Computed values

We ran r2SCAN on Mn2Ni3Pt2 (C2/m) and found that its DOS at E_F is 0.73 per eV per atom.

We ran r2SCAN on BiO4Y (C2/c) and found that its bulk elastic modulus is 140 GPa.

When FeNiP (P-62m) is calculated with r2SCAN, the bulk elastic modulus is 170 GPa.

We ran r2SCAN+rVV10 on Na3NpCl6 (R-3) and found that its E_hull is 60 meV atom⁻¹, its cohesive energy (E_coh) is 3.86 eV/atom, its ρ_calc is 3.18 g/cm3 and its E_form (SOC) is -2.218 eV/atom.